One impact of a neutral 25 eV Kr atom on WSe$_2$ (monolayer) (normal incidence, impact parameter 0.51 Å to a topmost Se and 1.48 Å to W at 1.7 Å below the top, T = 0 K, at maximum force on the projectile) was studied in HSE06 on r2SCAN geometries (remark: not checked against measurements; one trajectory, not a mean), where its PE vs. resting slab + distant projectile equals 12.86 eV.

One impact of a neutral 25 eV He atom on clean W(100) surface (at normal incidence, lateral offsets 0.93 Å from W at the top and 1.44 Å from W 1.5 Å down from the top, surface at 0 K, at F$_{max}$ on the projectile) was studied in r²SCAN (remark: not checked against measurements; one trajectory, not a mean), where its PE vs. resting slab + distant projectile equals 21.93 eV.

One impact of a neutral 25 eV Ar atom on GaN(0001) with three Cl for every four top Ga atoms (normal incidence aimed 1.42 Å from Cl and 0.16 Å from Ga, these being 1.8 Å above and 0.1 Å below the top respectively, slab at 0 K, at F$_{max}$ on the projectile) was studied in RPBE on r2SCAN geometries (remark: not checked against measurements; one trajectory, not a mean), where its PE vs. resting slab + distant projectile equals 12.22 eV.

One impact of a neutral 15 eV Ar atom on initially clean buckled-dimer Si(100)-p(2×2) with 10.2 Cl atoms added per nm² (incident normally, aim point 0.1 Å from the uppermost atom, Cl, path passing Cl 1.0 Å above the top at 0.10 Å and Si at the top at 1.68 Å, slab at 0 K, at the instant the projectile feels the largest force) was studied in r2SCAN+rVV10 on r2SCAN geometries (remark: not checked against measurements; one trajectory, not a mean), where its PE vs. resting slab + distant projectile equals 7.32 eV.